Simulation summary

rVV10 gives HfZrSe<sub>10</sub> in Amm2, #38 an ω<sub>max</sub>(Γ) of the simulation cell of 282.1 1/cm and an enthalpy of mixing ΔH<sub>mix</sub> from the Cmcm end members ZrSe<sub>5</sub> and HfSe<sub>5</sub> of 0.051 meV per atom.
PBEsol predicts that zinc-blende CdS in F-43m has an ω<sub>max</sub>(Γ) of the simulation cell of 285.0 1/cm.
HSE06 gives Cd<sub>4</sub>SeSPo<sub>2</sub> in I-4, #82 an ω<sub>max</sub>(Γ) of the simulation cell of 250.0 1/cm and an enthalpy of mixing ΔH<sub>mix</sub> from the I-42d end members Cd<sub>2</sub>SPo and Cd<sub>2</sub>SePo of 0.625 meV per atom.
PBEsol gives NbVFe<sub>2</sub>Sb<sub>2</sub> in P-4m2, #115 an ω<sub>max</sub>(Γ) of the simulation cell of 344.2 1/cm and an enthalpy of mixing ΔH<sub>mix</sub> from the F-43m end members NbFeSb and VFeSb of 14.34 meV per atom.
r2SCAN predicts that CoPt<sub>2</sub>Cu<sub>3</sub> in Cmcm, #63 (remark: doubtful) has an ω<sub>max</sub>(Γ) of the simulation cell of 236.1 1/cm and an enthalpy of mixing ΔH<sub>mix</sub> from the P63/mmc end members CoCu and PtCu of 16.03 meV per atom.
LDA gives GeBr2 in P-3m1 an ω<sub>max</sub>(Γ) of the simulation cell of 204.9 1/cm.
r2SCAN gives K<sub>4</sub>Pt<sub>2</sub>Se<sub>3</sub>S in C2, #5 an ω<sub>max</sub>(Γ) of the simulation cell of 301.2 1/cm and an enthalpy of mixing ΔH<sub>mix</sub> from the Immm end members K<sub>2</sub>PtSe<sub>2</sub> and K<sub>2</sub>PtS<sub>2</sub> of 4.508 meV per atom.
MACE-MPA-0 (machine-learned potential) predicts that CuAu-I-type PtMn (uniaxial strain ε = -1.6% along [001]) has an ω<sub>max</sub>(Γ) of the simulation cell of 227.8 1/cm, a strain-induced change in total energy of 1.194 meV per atom and a uniaxial stress (+ tensile, − compressive) of -1.445 GPa.
r²SCAN+D3(BJ) gives SrAlInSnO<sub>6</sub> in R3, #146 an ω<sub>max</sub>(Γ) of the simulation cell of 611.1 1/cm and an enthalpy of mixing ΔH<sub>mix</sub> from the R-3 end members SrIn<sub>2</sub>SnO<sub>6</sub> and SrAl<sub>2</sub>SnO<sub>6</sub> of 24.73 meV per atom.
GAM gives ordered PbSnSe$_{0.5}$S$_{0.5}$Te in P2/m an ω<sub>max</sub>(Γ) of the simulation cell of 145.8 1/cm.
r²SCAN+D3(BJ)-ATM predicts that vacancy-ordered double perovskite cesium hafnium chloride has an ω<sub>max</sub>(Γ) of the simulation cell of 328.4 1/cm.
r2SCAN gives CsZnAgSe<sub>2</sub> in Cmme, #67 an ω<sub>max</sub>(Γ) of the simulation cell of 238.0 1/cm.
HSE06 predicts that Cd<sub>5</sub>ZnS<sub>4</sub>Te<sub>2</sub> in Cm, #8 has an ω<sub>max</sub>(Γ) of the simulation cell of 294.0 1/cm.
SevenNet-0+D3(BJ) (machine-learned potential) predicts that LuSF in P4/nmm, #129 has an ω<sub>max</sub>(Γ) of the simulation cell of 371.4 1/cm.
SOGGA11 gives Cd<sub>3</sub>HgS<sub>3</sub>Te in Cm, #8 an ω<sub>max</sub>(Γ) of the simulation cell of 245.2 1/cm.
r2SCAN gives CaMg<sub>2</sub>Sb<sub>2</sub> in P-3m1, #164 an ω<sub>max</sub>(Γ) of the simulation cell of 250.5 1/cm.
rVV10 gives As<sub>3</sub>PO<sub>4</sub>F<sub>4</sub> in P1, #1 an ω<sub>max</sub>(Γ) of the simulation cell of 812.6 1/cm and an enthalpy of mixing ΔH<sub>mix</sub> from the Cc end members AsOF and POF of -1.431 meV per atom.
r2SCAN predicts that Na<sub>5</sub>LiO<sub>6</sub> in Cm, #8 has an ω<sub>max</sub>(Γ) of the simulation cell of 861.4 1/cm.
PBEsol predicts that Na<sub>5</sub>LiSb<sub>2</sub> in P4/mmm, #123 has an ω<sub>max</sub>(Γ) of the simulation cell of 206.8 1/cm.
MACE-MPA-0+D3(BJ) (machine-learned potential) gives In<sub>2</sub>O<sub>2</sub>ClBr in Pmm2, #25 an ω<sub>max</sub>(Γ) of the simulation cell of 579.7 1/cm.
PBEsol predicts that BeCdSeTe in Cc, #9 has an ω<sub>max</sub>(Γ) of the simulation cell of 487.5 1/cm and an enthalpy of mixing ΔH<sub>mix</sub> from the I-42d end members Be<sub>2</sub>SeTe and Cd<sub>2</sub>SeTe of 18.67 meV per atom.
r2SCAN predicts that Al<sub>3</sub>InNP<sub>3</sub> in Cm, #8 has an ω<sub>max</sub>(Γ) of the simulation cell of 685.0 1/cm and an enthalpy of mixing ΔH<sub>mix</sub> from the Cm end members In<sub>4</sub>NP<sub>3</sub> and Al<sub>4</sub>NP<sub>3</sub> of -35.81 meV per atom.
r2SCAN gives K<sub>2</sub>AsOF<sub>5</sub> in I4mm, #107 an ω<sub>max</sub>(Γ) of the simulation cell of 875.6 1/cm.
PET-OMat-S+D3(BJ) (machine-learned potential) gives vanadium(II) chloride (VCl<sub>2</sub>) in C2/m, #12 (strained +4.5% in shear between [010] and [001]) (remark: doubtful: it relaxed to a cell whose proportions differ from the given one's by over 8%) an ω<sub>max</sub>(Γ) of the simulation cell of 291.0 1/cm, a strain-induced change in total energy of 0.958 meV per atom and a tangential stress of 0.349 GPa.
HSE06 predicts that La<sub>2</sub>Pb<sub>2</sub>SO<sub>3</sub>Cl<sub>2</sub> in Pm, #6 has an ω<sub>max</sub>(Γ) of the simulation cell of 460.2 1/cm.
PBEsol predicts that K2OsO2Br4 in I4/mmm has an ω<sub>max</sub>(Γ) of the simulation cell of 921.7 1/cm.
HSE06 predicts that CsRb<sub>5</sub>Au<sub>4</sub>I<sub>2</sub> in C2, #5 has an ω<sub>max</sub>(Γ) of the simulation cell of 80.76 1/cm and an enthalpy of mixing ΔH<sub>mix</sub> from the Immm end members Cs<sub>3</sub>Au<sub>2</sub>I and Rb<sub>3</sub>Au<sub>2</sub>I of 1.481 meV per atom.
PBEsol gives Cs<sub>2</sub>PtSTe in Imm2, #44 an ω<sub>max</sub>(Γ) of the simulation cell of 301.3 1/cm.
r2SCAN gives BaNbSbO<sub>6</sub> in Cm, #8 an ω<sub>max</sub>(Γ) of the simulation cell of 838.9 1/cm and an enthalpy of mixing ΔH<sub>mix</sub> from the C2/m end members BaNb<sub>2</sub>O<sub>6</sub> and BaSb<sub>2</sub>O<sub>6</sub> of 22.40 meV per atom.
r2SCAN predicts that K<sub>4</sub>NaAg<sub>3</sub>O<sub>4</sub> in I-42m, #121 has an ω<sub>max</sub>(Γ) of the simulation cell of 336.4 1/cm.
HISS predicts that MgSnSSe in C2/m has an ω<sub>max</sub>(Γ) of the simulation cell of 360.4 1/cm.
r²SCAN+D3(BJ)-ATM predicts that Rb3KPo2 in P-4m2 has an ω<sub>max</sub>(Γ) of the simulation cell of 104.0 1/cm and an enthalpy of mixing ΔH<sub>mix</sub> from the Fm-3m end members K<sub>2</sub>Po and Rb<sub>2</sub>Po of 4.546 meV per atom.